First-principles data

compound & symmetry & system & functional & remark & energy difference ΔE with respect to the P3m1 arrangement having 25% dissimilar-atom pairs [meV atom⁻¹] \\
\hline
TiSiC2 & P3m1 & P3m1 order with 38% unlike pairs & SevenNet-l3i5 (machine-learned potential) & - & 24.50 \\
GaAlN2 & P3m1 & P3m1 order with 50% unlike pairs & vdW-DF-cx & doubtful: it includes the strain energy of another functional's geometry & 1.590 \\
InGaN2 & P3m1 & P3m1 order with 12% unlike pairs & PET-OMat-S (machine-learned potential) & - & 0.253 \\